Fe2MnTi3 (space group P4/mmm, No. 123), P = 8 GPa by r2SCAN → net spin moment 0.09 μB per atom
MoSe4V (space group P-6m2, No. 187) by HSE06 → net spin moment 0.17 μB per atom